First-principles data

At the PBEsol level, Nb5C6 [#193] (lattice fixed to that of Nb5N6) shows a DOS within ~0.4 eV of EF of 0.390 states/eV per atom. At the PBE level, PtCo2NiSi8 [#123] (at a pressure of 4 GPa) shows a DOS within ~0.4 eV of EF of 0.222 states/eV per atom. At the LDA level, ScTi4TaGa8 [#12] (uniaxially strained by -1% along [001]) shows a DOS within ~0.4 eV of EF of 0.681 states/eV per atom. At the LDA level, TlMnO3 [#161] shows a DOS within ~0.4 eV of EF of 0.319 states/eV per atom, a spin polarization near the Fermi level of 5.04 % and a max. atomic spin moment ms of 3.506 Bohr magnetons. According to optB88-vdW, NbWMo2S8 [#156] ((0001)-plane biaxial strain: +1%) (remark: doubtful) has a DOS within ~0.4 eV of EF of 0.191 states/eV per atom. According to r2SCAN, Ga5SbN4As2 [#156] (lattice fixed to that of Ga5AlN4As2) has a DOS within ~0.4 eV of EF of 0.173 states/eV per atom. According to PBE, FeNi2Te4 [Fd-3m] has a DOS within ~0.4 eV of EF of 0.607 states/eV per atom. According to LDA, Pb6SiC5 [Cm] has a DOS within ~0.4 eV of EF of 0.325 states/eV per atom. According to LDA, Ti3NiSi4 [Pmc21] has a DOS within ~0.4 eV of EF of 0.561 states/eV per atom. At the revPBE level, V3Al2N [#213] shows a DOS within ~0.4 eV of EF of 0.597 states/eV per atom. At the PBEsol level, LaTiAl2O6 [P4/nbm] shows a DOS within ~0.4 eV of EF of 0.220 states/eV per atom and a max. atomic spin moment ms of 0.757 Bohr magnetons. According to PBEsol, NbMo2N3 [#164] has a DOS within ~0.4 eV of EF of 0.430 states/eV per atom. According to PBEsol, Na2NiCl4 [#141] (ferromagnetically ordered) (remark: doubtful) has a DOS within ~0.4 eV of EF of 0.536 states/eV per atom and a spin polarization near the Fermi level of -99.71 %. According to PBE, Pt2SSe3 [#2] has a DOS within ~0.4 eV of EF of 0.229 states/eV per atom. At the optB88-vdW level, Mo4AlC3 [#194] (uniaxially strained by +3% along [11-20]) shows a DOS within ~0.4 eV of EF of 0.625 states/eV per atom. At the PBEsol level, Hf2Co12P7 [#174] (ferromagnetically ordered) shows a DOS within ~0.4 eV of EF of 0.752 states/eV per atom, a spin polarization near the Fermi level of -14.04 % and a max. atomic spin moment ms of 0.612 Bohr magnetons. At the PBE level, Hf3MoN4 [#31] (uniaxially strained by +0.8% along [001]) shows a DOS within ~0.4 eV of EF of 0.385 states/eV per atom. According to TPSS, Zr3CN2 [C2/m] (C2/m order with 50% unlike pairs) has a DOS within ~0.4 eV of EF of 0.289 states/eV per atom. At the SCAN level, spinel MgTi2O4 ((001)-plane biaxial strain: -2.4%) shows a DOS within ~0.4 eV of EF of 0.564 states/eV per atom. At the WC level, Zr2Ti4NbN7 [R-3m] shows a DOS within ~0.4 eV of EF of 0.408 states/eV per atom. According to PBE, Fe7Ge4 [#187] ((11-20) in-plane biaxial strain of +1%, no out-of-plane cell relaxation) has a DOS within ~0.4 eV of EF of 0.836 states/eV per atom, a spin polarization near the Fermi level of -32.16 %, a max. atomic spin moment ms of 2.421 Bohr magnetons, a strain-induced change in total energy of 2.740 meV per atom and an average in-plane stress (tensile positive) of 3.140 GPa. At the r2SCAN level, Co4GeSi3 [#4] shows a DOS within ~0.4 eV of EF of 0.534 states/eV per atom. According to r2SCAN, TaNb2N3 [#11] (uniaxially strained by -1% along [001]) has a DOS within ~0.4 eV of EF of 0.392 states/eV per atom, a strain-induced change in total energy of 0.724 meV per atom and a uniaxial normal stress (compression negative) of -2.076 GPa. According to PBE, W3O8 [Cmmm] has a DOS within ~0.4 eV of EF of 0.322 states/eV per atom.